| Crystal | Space group | Method | Remark | Result |
|---|---|---|---|---|
| Sn2LiNaBr6 | No. 146 | HSE | - | elastic tensor component C13 3.92 GPa; elastic tensor component C33 11.11 GPa; elastic tensor component C44 4.22 GPa; ν (Hill average) 0.283; polycrystalline longitudinal sound velocity 1.897 km s⁻¹; polycrystalline shear wave velocity 1.044 km s⁻¹ |
| MgBeSi2P4 | I-4 | GGA-PBEsol | doubtful | average ε_∞ 9.542; long-wavelength index of refraction (isotropic average) 3.089 |
| GaIrHf | No. 216 | HSE | - | calculated bandgap 0.00 eV |
| CuPdBa2P2 | No. 187 | HISS | - | DOS within ~0.2 eV of E_F 0.194 states/eV per atom |
| Mg2CaP2 | No. 164 | GGA-PBEsol | - | hole effective mass (harmonic mean over directions) 0.326 m_0; Voigt–Reuss–Hill shear modulus 43.80 GPa; E_VRH 105.6 GPa; elastic tensor component C11 122.6 GPa; elastic tensor component C12 39.45 GPa |
| AlPrO3 | No. 167 | optB88-vdW+U+SOC | - | net magnetic moment μ 0.39 Bohr magnetons per atom |
| Zn2NbTi | No. 123 | GGA-PBEsol | - | wavenumber of the lowest-lying optical phonon at the Brillouin zone centre (negative if imaginary) 151.8 cm⁻¹ |
| Au2TiF6 | P-31m | PET-MAD-S 1.6+D3(BJ) (machine-learned potential) | - | wavenumber of the lowest-lying optical phonon at the Brillouin zone centre (negative if imaginary) 57.63 cm⁻¹ |
| HfSiP2 | No. 6 | GGA-PBEsol | - | incompressibility 130 GPa |
| Ca3Mg3N4 | C2 | r²SCAN | doubtful | static k value 19.4 |
| AuSbAs | P3m1 | r²SCAN+D4 | doubtful | mean Fermi velocity ⟨v_F⟩ 10.25 10⁵ m/s |
| GaIn3N2SbP | No. 8 | r²SCAN | without LO-TO splitting | highest phonon wavenumber at q = 0 (without LO–TO splitting) 538 cm⁻¹ |